| Compound | Space group | Case | Theory | Result |
|---|---|---|---|---|
| Ca2PdZn7 | No. 115 | neutral boron interstitial defect (B_i), simulation box of 30 atoms | r2SCAN+SOC | electronic density of states near the Fermi level (within about 0.4 eV) 0.397 states/eV per atom |
| La4CoBi2(100) surface | No. 139 | 5.0 Å thick | HSE | theoretical Eg 0.00 eV |